Computed values

DFT-PBEsol run on scandium trialuminide (Pm-3m), L12 structure, in compression along [100], other stresses relaxed finished: σ_true (compression positive) at compressive strain ε = 11% = 18.1 GPa, σ_true (compression positive) at compressive strain ε = 11.5% = 18.2 GPa, σ_true (compression positive) at compressive strain ε = 11.7% = 17.9 GPa, σ_true (compression positive) at compressive strain ε = 12% = 17.2 GPa, σ_true (compression positive) at compressive strain ε = 14% = 11.8 GPa